DFT results

At the r²SCAN+rVV10 level, MoSi2O7 (space group Pnc2) shows a ρ of 3.16 g/cm3, a decomposition energy (negative if stable) of 54 meV per atom and an atomisation energy per atom of 6.17 eV/atom.

At the HSE06 level, ZnGaAlAs2Se (space group P3m1) shows a net magnetic moment μ of 0.0 Bohr magnetons per atom.

According to r2SCAN, the (10-10) surface of CrRu3Al2 (space group P-3m1) has an E_vac − E_F of 4.5 eV.

At the r2SCAN level, the (100) surface of Nb2RuRh4Pt (space group I4/mmm) shows an E_vac − E_F of 4.2 eV.